Within GGA-PBEsol, tetragonal Ti$_2$Co$_2$Ag (#127) (remark: without LO-TO splitting) is found to have a highest Γ-point phonon frequency of 309 1/cm. hexagonal Y$_3$PdIn$_5$ (#189) (-1.5% strain applied along the [1$\bar{1}$00] axis) was studied in HISS, where its D(E) averaged from about 0.2 eV below to about 0.2 eV above E$_F$ equals 0.230 states/eV per atom, its strain-induced change in total energy equals 1.951 meV/atom and its σ$_{uniaxial}$ (tensile > 0) equals -1.783 GPa.